AlSrBa2O [P4/mmm] / DFT (LDA) / E_form -1.4 eV/atom
Pt9FeW2 [P4/mmm] / PBEsol+DMFT / calculated band gap 0.0 eV
PtCo4W [F-43m] / PBEsol+SOC / net magnetic moment μ 0.4 Bohr magnetons per atom
V2ZrN [P4/nmm] / vdW-DF2 / cell volume per atom 14 Å3/atom
CoRh2As [I4/mmm] / DFT-PBEsol / DOS within ~0.2 eV of EF 0.620 states/eV per atom / Fermi velocity averaged over the Fermi surface 3.551 10⁵ m/s / spin polarization near the Fermi level -13.41 % / largest on-site spin moment 1.566 μB / magnetocrystalline anisotropy energy (positive for an easy axis) 0.042 meV per atom / magnetocrystalline anisotropy energy density (positive for an easy axis) 0.515 MJ/m³
bcc Sb, at 1 GPa / LDA (VWN) / DOS within ~0.2 eV of EF 0.625 states/eV per atom / Fermi velocity averaged over the Fermi surface 14.09 10⁵ m/s
2H-AlP, -1.5% biaxial strain in the (0001) plane / CHGNet 0.3.0 (machine-learned potential) / E_strained − E_unstrained 1.288 meV per atom / avg. in-plane stress (+ = tension) -0.848 GPa
OsF2I2 [Cmmm] / PBE0 / calculated band gap 2.6 eV